First-principles data

1. C4HfSi3 in P3m1: PBEsol effective mass of electrons 0.43 m_e
2. AlB3N4 in Imm2, under 1.5 GPa: GFN1-xTB (tight binding) effective mass of electrons 1.28 m_e